Computed values

At the PET-OMat-S+D3(BJ) (machine-learned potential) level, HfZr2TiO8 (Cm) (+1.5% biaxial strain in the (010) plane, other dimensions held) shows a strain energy of 7.543 meV atom⁻¹ and an average in-plane stress (σxx + σyy)/2 (tensile > 0) of 5.724 GPa.